DFT results

Within r2SCAN ΔSCF on r2SCAN+rVV10 geometries, a C atom (in C11H13Hf; bonded to 3 H and Hf) of the adsorbed product of the step O-H* + HfCp2Me2 → O-Hf(C5H5)2Me* + CH4 on HfO2(-111) (monoclinic, hydroxylated, 2.3 terminal OH nm⁻² + 2.3 bridging OH nm⁻²) (adsorbate coverage of 0.76 per nm²) (remark: its lab check passed, but had no case like this; the product may have lower forms) is found to have a BE(C 1s) relative to E_vac of the surface prior to adsorption (single-line experimental calibration) of 288.12 eV. NH3 adsorbed on bare α-quartz SiO2(0001), closed by siloxane bridges (coverage 0.70 per nm², intact) was studied in RPA@PBEsol//r2SCAN+rVV10 (remark: not checked against measurements), where its E_slab+ads − E_slab − E_ads,free equals -0.12 eV. Cl interstitial migration in Cu (space group Fm-3m, No. 225) was studied in PBEsol + harmonic transition-state theory on rescaled r2SCAN geometries and vibrations (remark: not checked against measurements; the small cell strains the interstitial, raising its energy; the small cell strains the saddle, raising its energy; most of the impurity would be trapped at vacancies, so a measured diffusivity would be lower), where its log₁₀[D(100 °C)/(m² s⁻¹)] equals -10.6, its log₁₀[D(400 °C)/(m² s⁻¹)] equals -8.8, its log₁₀[D(800 °C)/(m² s⁻¹)] equals -7.9, its diffusion activation energy Q (from the slope of the Arrhenius plot at 400 °C) equals 0.30 eV and its log10 of the diffusion pre-exponential factor D0 (m²/s) at 400 °C equals -6.5. An O atom (bonded to 1 In, 1 Ga and 1 Zn; 3.78 Å from the defect) at interstitial H (charge -1; as a hydroxyl; nearest metals Ga at 2.4 Å, In at 2.6 Å, Zn at 2.9 Å, Ga at 3.1 Å and Ga at 3.3 Å) in amorphous InGaZnO_x (In/Ga/Zn molar ratio 1/1/2) was studied in r2SCAN (remark: such values missed their lab check; a learned potential made the glass; metals trap two of the electrons, and in HSE06 such forms are almost never as stable as charge +1; includes a lasting rearrangement of the glass), where its ¹⁷O QCC (C_Q) equals 4.53 MHz and its asymmetry ηQ of the quadrupole coupling tensor equals 0.20. the reaction CF2* → CF* + F* on Rh(111) was studied in rev-vdW-DF2, where its TS F···C distance (bond cleavage) equals 1.85 Å, its magnitude of the imaginary frequency at the transition state in the rigid-slab approximation equals 323 cm⁻¹, its net Bader charge on the adsorbate in the activated complex equals -0.56 e and its E_ZPE(TS) − E_ZPE(IS) equals -0.04 eV. Within a mean-field microkinetic model on rev-vdW-DF2 (worse than guessing on published processes), thermal ALD cycle MoO2Cl2/purge/O2/purge/H2/purge for Mo growth on Mo(111) (doses: 10 Pa for 2 s then 100 Pa for 10 s then 100 Pa for 10 s, with 5 s purges) (remark: this model missed its lab check; saturation is unsure, as dense layers rebuild the surface; no growth of Mo, with solid MoO2 favoured; that may be false, as this functional puts deposition too far uphill) is found to have a net Mo atom uptake per ALD cycle at 100 °C of 0.00 atoms/nm², a net Mo atom uptake per ALD cycle at 200 °C of 0.00 atoms/nm², a net Mo atom uptake per ALD cycle at 300 °C of 0.00 atoms/nm² and a net Mo atom uptake per ALD cycle at 400 °C of 0.00 atoms/nm². restructured a-Si3N4 with NH2 and NH groups after adsorption of 6.9 HF molecules per nm² (1.16 nm² supercell) was studied in r2SCAN+rVV10 (remark: a rebuilt layer, which a real surface needn't reach; from a provisional projection; one patch of a glass that a learned potential made), where its pre-modification mean ICOHP of the back bonds to N that survive, at surface Si that becomes bonded to 1 added F equals -8.25 eV and its bond-averaged ICOHP for intact back bonds from surface Si with 1 added F to neighboring N, after modification equals -8.51 eV. Within r2SCAN, the 10 O atoms (those within 4 Å of the defect) at interstitial H (charge -1; as H on metal; nearest metals Ga at 1.6 Å, Zn at 2.1 Å, Ga at 3.2 Å, Zn at 3.4 Å and In at 3.7 Å) in amorphous InGaZnO4 of low density (4.75 g/cm³) (remark: not checked against measurements; a learned potential made the glass; usually not the lowest form at this charge; without the cell's charged background, about 0.2 eV higher per unit of positive charge) is found to have an average initial-state O 1s core-level binding energy shift relative to the same atoms in the defect-free structure of -0.14 eV. Within r2SCAN, the tetragonal polymorph of Hf0.5Zr0.5O2 (P42/nmc) with 12.5% of its cation sites taken by La and 12.5% by Ta (zero external stress, random alloy modelled by one Hf12Zr12La4Ta4O64 SQS) (remark: not checked against measurements; the tetragonal cell is distorted, and is tetragonal only on average) is found to have a mean optical dielectric constant of 4.85. Si-site Cu in Si2N2O (space group Cmc21, No. 36) (q = -2, S = 1/2, approximately C1 symmetry) was studied in HSE06, where its total spin population on the Cu atoms equals 0.76 electrons, its total spin population on the N atoms equals 0.17 electrons, its total spin population on the O atoms equals 0.05 electrons and its total spin population on the Si atoms equals 0.02 electrons. an isolated pair of neutral Au and Hg atoms (lowest electronic state found, relative to the separate atoms) was studied in scalar-relativistic r2SCAN (remark: not checked against measurements), where its pair potential V(r) at r = 1 Å equals 379.5 eV, its pair potential V(r) at r = 1.1 Å equals 244.9 eV, its pair potential V(r) at r = 1.2 Å equals 159.7 eV, its pair potential V(r) at r = 1.3 Å equals 104.4 eV, its pair potential V(r) at r = 1.4 Å equals 68.68 eV and its pair potential V(r) at r = 1.5 Å equals 44.81 eV. Within HSE06 + transition-state theory with a kT/h prefactor, a •N≡Ga2Al center near the Si3N4 interface with polar Al0.25Ga0.75N surfaces (1.0 Å into the Al0.25Ga0.75N from interface 2, the N face, (000-1), of Al0.25Ga0.75N against Si3N4, total charge 0, reaction: N-H + H′2 → N-H′ + HH′) (remark: one path at one site in one model; an end point may not be fully relaxed; more than one step, with one saddle converged; not checked against measurements) is found to have a log10 of the ZPE-corrected forward rate constant in s⁻¹ at 125 °C of -6.7 and a log10 of the ZPE-corrected forward rate constant in s⁻¹ at 400 °C of 1.5. Within harmonic transition-state theory on r2SCAN+rVV10//rev-vdW-DF2, the reaction AlCpI* → Al(Cp)* + I* on Al/Co-terminated CoAl(110) (remark: the same calculation in rev-vdW-DF2 missed its lab check on barriers; close to its periodic image, so may depend on the cell's size; an earlier saddle may be higher; the slab's lower magnetic state isn't used) is found to have a log10 of the forward rate constant in s⁻¹ at 200 °C of 7.7, a log10 of the forward rate constant in s⁻¹ at 300 °C of 8.4, a log10 of the forward rate constant in s⁻¹ at 400 °C of 9.0 and a base-10 logarithm of the per-site reverse rate constant in s⁻¹ at 300 °C and unit coverages of 4.9. Within r2SCAN+rVV10, monoclinic (P21/c) HfO2 with Ga on 12.5% of the cation sites and Ta on 12.5% of the cation sites (stress-free, one quasi-random Hf24Ga4Ta4O64 cell) is found to have an average clamped static dielectric constant of 18.9, a smallest principal component of the clamped static dielectric tensor of 15.8, an intermediate principal static dielectric constant at constant strain of 19.6 and a largest principal static relative permittivity ε^S of 21.3. boron segregated at the W(001)∥TiN(001) coincidence interface (one solute per 0.80 nm² of interface, lattice-matched at 8:9 surface cells with a 45° twist, mismatch strain of -0.2% and -0.2% taken up by TiN) was studied in PBEsol (remark: the same calculation in r2SCAN missed its lab check; an idealized interface, with no sites tried inside the TiN), where its Δ(2γ_int) per solute atom in the Rice-Wang model, solute on the TiN fracture surface (negative = embrittling) equals 3.72 eV. H at an interstitial site neighboring a missing O atom in hafnium zirconium oxide (HfZrO4) (space group Pc, No. 7) (chemically ordered alloy, most stable configuration at every charge state) was studied in r2SCAN (remark: not checked against measurements), where its relaxation volume in charge state -2 with the Fermi level at the valence band maximum equals 2.3 Å³ and its defect relaxation volume in charge state -2 at EF = E_CBM equals -1.9 Å³. Within r2SCAN, O vacancy near the amorphous HfO2/amorphous Al2O3 interface (0.9 Å into the amorphous Al2O3 from interface 1, total charge +2, reaction: H in the O vacancy + H on a nearby anion → the vacancy + H2) (remark: one path at one site in one model; the reactants have a lower arrangement; not checked against measurements) is found to have a barrier for the forward reaction of 0.09 eV and a ΔE = E_final − E_initial of -2.02 eV. The reaction MoO2Cl2 → MoOCl2* + O* at a full inhibitor layer of acetic acid (bound by AcOH → C2H3O2* + ½ H2; 7.6 per nm²) on bare Ru(0001) slab (A = 1.57 nm², P = 10 Pa) was studied in transition-state theory on r2SCAN+rVV10 (remark: not checked against measurements; the adsorbed precursor is ionized, so this holds only at about one per cell; the inhibitors move aside, over an unknown barrier; the product can fall back, so it assumes a further step that takes 1 s; with estimated vibrations), where its log10 of net reaction events per site per second at 250 °C, disregarding competing reactions equals -24.2, its log10 of net reaction events per site per second at 400 °C, disregarding competing reactions equals -21.8 and its log10 of net reaction events per site per second at 550 °C, disregarding competing reactions equals -20.3. Within PBEsol, the band of the Si-H stretch of SiH bonded to three Si (2 modes per cell) at the reacting site before the step SiH2Cl2(g) → SiHCl2* + H* (at two bonded surface atoms (bare Si and bare Si)) on H-terminated Si(110) (apart from the reaction site) (1.3 nm² surface cell) (remark: not checked against measurements) is found to have a surface-normal component of the infrared intensity per cell of 15 km/mol. Within CCSD(T)//PBE0-D3(BJ), the gas-phase reaction SiCl2(SMe2) → SiCl2 + Me2S (remark: not checked against measurements) is found to have a BDE at 298 K of 67.5 kJ mol⁻¹. gaseous Cr(CO)6 (name: hexacarbonylchromium) was studied in ωB97X-D3(BJ), where its zero point energy (ZPE) equals 1.408 eV. Within RPBE ΔSCF on r2SCAN+rVV10 geometries, a Cl atom (in ClSi; bonded to Si) of reacted Si2Cl6 (split into Cl3Si2 (on Co) and 3 × Cl (on Co)) on Co(0001) (clean surface) (adsorbate coverage of 1.19 per nm²) (remark: its lab check passed, but had no case like this; other products may be lower) is found to have an EB(Cl 2p3/2) (EF = 0, calibrated to one experimental line) of 199.16 eV. Cu substituting for Si at the coincidence interface of Si-terminated CoSi2(111) with β-Si3N4(0001) (substituting for Si 0.7 Å from the interface plane, one solute atom per 0.49 nm², matched at 4:1 surface cells, rotated by 0°, Si3N4 strained by -1.2% and -1.2%) was studied in r2SCAN (remark: not checked against measurements; an idealized interface, with no sites tried inside the Si3N4), where its solute segregation energy, referenced to a substitutional site in bulk CoSi2 (negative values favour segregation) equals 0.05 eV. Within HSE06 (relaxed in HSE06), H_i defect in amorphous In-Ga-Zn oxide, cation ratio In:Ga:Zn = 5:1:3 (sample average, EF set to the CBM, μ = ½E(H2)) (remark: a learned potential made the glass; the activation energy is too high, to judge by measurements) is found to have a combined formation (lowest) and long-range migration energy, E_f + Eb, in the +1 charge state of 0.06 eV. Al-site Ba in alpha-Al2O3 (defect charge -1, Ba in a relaxed off-site position, scattering by free carriers excluded, 1e20 defects per cm³, at 300 K within the RTA) was studied in HSE06 (partly with r2SCAN force constants) + T-matrix and Boltzmann transport (remark: the same calculation in r2SCAN missed its lab check on dopants that give free carriers; the defect's scattering is probably a little low), where its 50% accumulation frequency of the lattice thermal conductivity equals 4.6 THz and its phonon mean free path at 50% cumulative thermal conductivity equals 36 nm. Within r2SCAN, D022 Al3Hf (space group I4/mmm, No. 139) (D0_22 structure) (remark: not checked against measurements) is found to have an open-sheet share of the Fermi surface area of 72 % and a closed hole pockets, proportion of FS area of 28 %. Within DD-RSH-CAM, Ga-site Au in β-Ga2O3 (space group C2/m, No. 12) (4i site, CN = 6 (O), mean d = 2.00 Å) is found to have a shortest Au–O separation, defect charge -1 of 2.09 Å, a distance of the Au atom from the lattice site, charge -1 of 0.04 Å, a shortest Au–O separation, defect charge -2 of 2.03 Å and a distance of the Au atom from the lattice site, charge -2 of 1.03 Å. the gas-phase dissociative ionization e⁻ + Hf(NMe2)2(OH) → Hf(NMe2)(OH)⁺ + NMe2 + 2 e⁻ was studied in B2GP-PLYP-D3(BJ)//ωB97X-D3(BJ) (remark: not checked against measurements), where its thermochemical threshold Eth(0 K) equals 9.80 eV. (001)-oriented polar orthorhombic Hf0.5Zr0.5O2 (space group Pca2_1) between short-circuited tantalum-terminated TaC(111) electrodes (NaCl-type TaC strained onto a cation-ordered film of 8 cation planes, sharp-interface monodomain model, polarization relative to the cubic CaF₂-type structure) was studied in LDA on r2SCAN+rVV10 geometries (remark: not checked against measurements), where its internal electric field along the film normal (positive along the polarization) equals 3.0 MV/cm. the Li-Pt-In compound Li2PtIn (space group F-43m, No. 216) ((111) single crystal, in-plane transport perpendicular to [10-1], fully diffuse surface scattering (p = 0)) was studied in r2SCAN + a Boltzmann size-effect model (remark: not checked against measurements; its bulk resistivity comes from a calculation that missed its lab check), where its film resistivity ρ at t = 5 nm, T = 295 K equals 17.4 uOhm cm, its film resistivity ρ at t = 10 nm, T = 295 K equals 13.2 uOhm cm and its film resistivity ρ at t = 20 nm, T = 295 K equals 10.9 uOhm cm. The reaction 1/2 I2(g) → I(surface) on NiAl(110) surface carrying 13.0 adsorbed iodine atoms per nm², with no adsorbates beforehand (0.92 nm² supercell) was studied in RPBE//r2SCAN+rVV10 (remark: r2SCAN+rVV10 missed its lab check; a rebuilt layer, which a real surface needn't reach), where its ΔEr averaged over coverage from 0 to this value equals -0.32 eV and its avg. reaction energy, initial coverage 8.7 nm⁻², final coverage as stated equals 0.57 eV. Within r2SCAN+rVV10, tetragonal (P42/nmc) ZrO2 with Gd on 12.5% of the cation sites, Si on 6.25% of the cation sites and compensating vacancies on 3.12% of the O sites (stress-free, one quasi-random Zr26Gd4Si2O62 cell) (remark: the tetragonal cell is distorted, and is tetragonal only on average) is found to have a ρ of 6.194 g/cm^3 and an effective frequency of the polar lattice vibrations of 259 cm⁻¹.